cubic IrPS in P2_13 / PBE0 / calculated bandgap energy: 3.63 eV
rhombohedral MgSe2Sr in R-3m, (0001) biaxial strain, ε = +0.5% / r²SCAN / mean atomic volume: 25.5 Å³/atom
tetragonal CaYZn in I4mm / r2SCAN+SOC / density of electronic states g(E) within roughly 0.2 eV on either side of the Fermi level: 0.888 states/eV per atom / Fermi-surface average of v_F: 2.829 10⁵ m/s
inverse Heusler CoFe2Si in F-43m, +1.5% equibiaxial strain in (001), other strain components zero / SCAN+rVV10 / density of electronic states g(E) within roughly 0.2 eV on either side of the Fermi level: 0.426 states/eV per atom / Fermi-surface average of v_F: 3.997 10⁵ m/s / spin polarization near the Fermi level: 26.95 % / largest atomic spin magnetic moment: 2.786 μB / E_strained − E_unstrained: 8.750 meV/atom / average in-plane stress (σ_xx + σ_yy)/2 (tensile > 0): 7.921 GPa
rhombohedral Sb2Te3, -1.6% [1-100] uniaxial strain / MACE-MPA-0+D3(BJ) (machine-learned potential) / E_strained − E_unstrained: 0.901 meV/atom / uniaxial stress (tension positive): -0.568 GPa
CoSb2-type IrN2, +2.4% equibiaxial strain in (010), other strain components zero / GGA-PBEsol / E_strained − E_unstrained: 29.60 meV/atom / average in-plane stress (σ_xx + σ_yy)/2 (tensile > 0): 20.51 GPa
trigonal Ba3O2Te in P-3m1 / rSCAN / calculated lowest direct bandgap: 1.381 eV
HfV2S6 in P-31m / HSE06+D3(BJ) / mean atomic volume: 18.4 Å³/atom
CsMg2Cd2As3 in Pmmm / GGA-PBEsol / transverse sound velocity v_t of the polycrystalline aggregate: 1.947 km/s / Debye temperature from elastic constants: 215.6 K
trigonal MoN4Ti2V in P3m1 / LDA / density of electronic states g(E) within roughly 0.2 eV on either side of the Fermi level: 0.750 states/eV per atom / largest atomic spin magnetic moment: 0.000 μB
HfPtCuSi2 in I-4m2 / rev-vdW-DF2 / density of electronic states g(E) within roughly 0.2 eV on either side of the Fermi level: 0.239 states/eV per atom
rhombohedral H6RhSc in R-3m / r²SCAN / density: 4.369 g/cm^3 / mean distance to the closest neighbouring atom: 1.712 Å / a: 4.208 Å / unit-cell parameter c: 11.45 Å / ⟨d⟩ from the Sc site to its 12 NNs: 2.308 Å
orthorhombic O4PRb2Tl in Imm2 / r²SCAN / lowest ω_opt(Γ) (< 0 if imaginary): 24.77 cm⁻¹ / mean high-frequency relative permittivity: 3.018 / n_∞ (orientational average): 1.737
GaAl3N3P in Cm, +3% biaxial strain in the (010) plane, other dimensions held / GGA-PBEsol / lowest ω_opt(Γ) (< 0 if imaginary): 138.9 cm⁻¹
cubic Co2HfIn in Fm-3m / PBEsol+DMFT / largest local d moment surviving at long times in the paramagnet: 0.481 μB / largest instantaneous d-shell magnetic moment: 1.461 μB / quasiparticle mass enhancement: 1.998
wurtzite TeZn in P6_3mc, (11-20) biaxial strain, ε = +1% / PBEsol+D3(BJ) / E_strained − E_unstrained: 1.512 meV/atom / average in-plane stress (σ_xx + σ_yy)/2 (tensile > 0): 0.870 GPa
orthorhombic NbPt8V in Cmmm / r²SCAN / formation energy per atom: -0.37 eV per atom
monoclinic Al2La2Se3Te in Pm, lattice fixed to that of La2Ga2TeSe3 / PET-OMAD-S (machine-learned potential) / lowest ω_opt(Γ) (< 0 if imaginary): 58.04 cm⁻¹
tetragonal GeIr2Ni2Si in P4mm / GGA-PBEsol / lowest ω_opt(Γ) (< 0 if imaginary): 75.75 cm⁻¹
rhombohedral Hg5Se8Sn3 in R-3m / HSE06 / mean atomic volume: 24.5 Å³/atom
SrCaSn2O6 in Imm2 / TASK / electron effective mass m*: 0.38 m₀
Li4CuNF2 in Immm / PET-MAD-S 1.6 (machine-learned potential) / mean atomic volume: 11.9 Å³/atom
monoclinic BiIn4S12Sb3 in Pm / r²SCAN / mean high-frequency relative permittivity: 7.998 / n_∞ (orientational average): 2.828
SOCl2 in P21/m / rVV10 / calculated bandgap energy: 2.92 eV